Computed values

ωB97M-V//ωB97X-D3(BJ) predicts that the gas-phase abstraction Ti(N(CH3)2)2Cl2 + CH3 → Ti(N(CH3)2)2Cl + CH3Cl (remark: this method missed its lab check on transition metals' reaction enthalpies) has a ΔH<sub>rxn</sub> at 298 K of 66.1 kJ mol⁻¹, a reaction Gibbs free energy (T = 100 °C, p = 1 bar) of 61.0 kJ mol⁻¹, a reaction Gibbs free energy (T = 200 °C, p = 1 bar) of 60.3 kJ mol⁻¹, a reaction Gibbs free energy (T = 300 °C, p = 1 bar) of 59.9 kJ mol⁻¹ and a reaction Gibbs free energy (T = 400 °C, p = 1 bar) of 59.7 kJ mol⁻¹.
ωB97M-V//ωB97X-D3(BJ) gives the protolytic ligand substitution of NbBr<sub>5</sub>(g) with (CH<sub>3</sub>)<sub>3</sub>CNH<sub>2</sub>(g) that produces Nb((CH<sub>3</sub>)<sub>3</sub>CNH)Br<sub>4</sub>(g) and releases HBr(g) (remark: this method missed its lab check on transition metals' reaction enthalpies) a ΔH<sub>rxn</sub> at 298 K of -0.5 kJ mol⁻¹, a reaction Gibbs free energy (T = 100 °C, p = 1 bar) of 6.0 kJ mol⁻¹, a reaction Gibbs free energy (T = 200 °C, p = 1 bar) of 8.1 kJ mol⁻¹, a reaction Gibbs free energy (T = 300 °C, p = 1 bar) of 10.2 kJ mol⁻¹ and a reaction Gibbs free energy (T = 400 °C, p = 1 bar) of 12.2 kJ mol⁻¹.
ωB97M-V//ωB97X-D3(BJ) predicts that the bimolecular oxidative-addition reaction between Ni(CO)<sub>3</sub>(g) and H<sub>2</sub>S(g) producing NiH(SH)(CO)<sub>3</sub>(g) (remark: this method missed its lab check on transition metals' reaction enthalpies; a species has a lower, rearranged form) has a ΔH<sub>rxn</sub> at 298 K of 43.1 kJ mol⁻¹, a reaction Gibbs free energy (T = 100 °C, p = 1 bar) of 94.5 kJ mol⁻¹, a reaction Gibbs free energy (T = 200 °C, p = 1 bar) of 108.5 kJ mol⁻¹, a reaction Gibbs free energy (T = 300 °C, p = 1 bar) of 122.3 kJ mol⁻¹ and a reaction Gibbs free energy (T = 400 °C, p = 1 bar) of 136.0 kJ mol⁻¹.
r2SCAN-D4//ωB97X-D3(BJ) gives the gas-phase protolysis GaF3 + PH3 → Ga(PH2)F2 + HF a ΔH<sub>rxn</sub> at 298 K of 9.9 kJ mol⁻¹.
CCSD(T)//ωB97X-D3(BJ) gives the vapor-phase conversion of RhCl(PF3)2 and SiH(CH3)3 into RhH(PF3)2 and SiCl(CH3)3 by exchange of ligands (remark: not checked against measurements) a ΔH<sub>rxn</sub> at 298 K of -12.1 kJ mol⁻¹.
r2SCAN-D4//ωB97X-D3(BJ) predicts that the gas-phase protolysis InCp + HI → InI + CpH has a ΔH<sub>rxn</sub> at 298 K of -41.7 kJ mol⁻¹.
CCSD(T)//ωB97X-D3(BJ) predicts that the protonolysis reaction VCl<sub>4</sub>(g) + H<sub>2</sub>O<sub>2</sub>(g) → V(OOH)Cl<sub>3</sub>(g) + HCl(g) (remark: the same calculation in ωB97M-V missed its lab check on transition metals' reaction enthalpies) has a ΔH<sub>rxn</sub> at 298 K of -22.4 kJ mol⁻¹.
ωB97M-V//ωB97X-D3(BJ) predicts that the bimolecular oxidative-addition reaction between Ru(CO)<sub>4</sub>(g) and PH<sub>3</sub>(g) producing RuH(PH<sub>2</sub>)(CO)<sub>4</sub>(g) (remark: this method missed its lab check on transition metals' reaction enthalpies) has a ΔH<sub>rxn</sub> at 298 K of -128.5 kJ mol⁻¹, a reaction Gibbs free energy (T = 100 °C, p = 1 bar) of -71.4 kJ mol⁻¹, a reaction Gibbs free energy (T = 200 °C, p = 1 bar) of -56.2 kJ mol⁻¹, a reaction Gibbs free energy (T = 300 °C, p = 1 bar) of -41.2 kJ mol⁻¹ and a reaction Gibbs free energy (T = 400 °C, p = 1 bar) of -26.4 kJ mol⁻¹.
ωB97M-V//ωB97X-D3(BJ) gives the gas-phase abstraction WCl6 + GeH3 → WCl5 + GeH3Cl (remark: this method missed its lab check on transition metals' reaction enthalpies; strong spin-orbit coupling is left out) a ΔH<sub>rxn</sub> at 298 K of -217.0 kJ mol⁻¹, a reaction Gibbs free energy (T = 100 °C, p = 1 bar) of -226.5 kJ mol⁻¹, a reaction Gibbs free energy (T = 200 °C, p = 1 bar) of -228.8 kJ mol⁻¹, a reaction Gibbs free energy (T = 300 °C, p = 1 bar) of -231.0 kJ mol⁻¹ and a reaction Gibbs free energy (T = 400 °C, p = 1 bar) of -233.1 kJ mol⁻¹.
PBE0-D3(BJ)//ωB97X-D3(BJ) predicts that the gas-phase protolysis SiH(CH3)3 + PH3 → CH3SiH(CH3)PH2 + CH4 has a ΔH<sub>rxn</sub> at 298 K of -27.7 kJ mol⁻¹.
CCSD(T)//ωB97X-D3(BJ) predicts that the gas-phase protolysis GeH3NH2 + NH3 → GeH2(NH2)2 + H2 has a ΔH<sub>rxn</sub> at 298 K of -6.1 kJ mol⁻¹.
PBE0-D3(BJ)//ωB97X-D3(BJ) predicts that the gas-phase abstraction Ru(C6H6)(chd) + O → Ru(cyclo[CH2CHCHCHCHCH])(C6H6) + OH (chd: 1,3-cyclohexadiene) (remark: the same calculation in ωB97M-V missed its lab check on transition metals' reaction enthalpies) has a ΔH<sub>rxn</sub> at 298 K of -75.2 kJ mol⁻¹.
ωB97M-V//ωB97X-D3(BJ) gives the gas-phase protolysis SiHBr3 + H2 → SiH2Br2 + HBr a ΔH<sub>rxn</sub> at 298 K of 73.3 kJ mol⁻¹, a reaction Gibbs free energy (T = 100 °C, p = 1 bar) of 61.9 kJ mol⁻¹, a reaction Gibbs free energy (T = 200 °C, p = 1 bar) of 59.0 kJ mol⁻¹, a reaction Gibbs free energy (T = 300 °C, p = 1 bar) of 56.3 kJ mol⁻¹ and a reaction Gibbs free energy (T = 400 °C, p = 1 bar) of 53.7 kJ mol⁻¹.
ωB97M-V//ωB97X-D3(BJ) gives the reaction of Sn(N(CH<sub>3</sub>)<sub>2</sub>)4 with Si<sub>2</sub>H<sub>6</sub> in the gas phase to give SnH(N(CH<sub>3</sub>)<sub>2</sub>)3 and CH<sub>3</sub>N(CH<sub>3</sub>)SiH<sub>2</sub>SiH<sub>3</sub> (remark: not checked against measurements) a ΔH<sub>rxn</sub> at 298 K of -38.0 kJ mol⁻¹, a reaction Gibbs free energy (T = 100 °C, p = 1 bar) of -53.7 kJ mol⁻¹, a reaction Gibbs free energy (T = 200 °C, p = 1 bar) of -58.0 kJ mol⁻¹, a reaction Gibbs free energy (T = 300 °C, p = 1 bar) of -62.3 kJ mol⁻¹ and a reaction Gibbs free energy (T = 400 °C, p = 1 bar) of -66.6 kJ mol⁻¹.
PBE0-D3(BJ)//ωB97X-D3(BJ) gives the gas-phase protolysis B(CH3)3 + CH3C(O)OH → B(CH3)2(OC(CH3)(O)) + CH4 a ΔH<sub>rxn</sub> at 298 K of -104.4 kJ mol⁻¹.
PBE0-D3(BJ)//ωB97X-D3(BJ) predicts that the protonolysis reaction In(CH<sub>3</sub>O)(CH<sub>3</sub>)<sub>2</sub>(g) + CH<sub>3</sub>OH(g) → In(CH<sub>3</sub>O)<sub>2</sub>(CH<sub>3</sub>)(g) + CH<sub>4</sub>(g) has a ΔH<sub>rxn</sub> at 298 K of -42.6 kJ mol⁻¹.